Computed values

When orthorhombic CoPtFe (Imm2) is calculated with PBEsol, the volume per atom is 12.4 Å3/atom.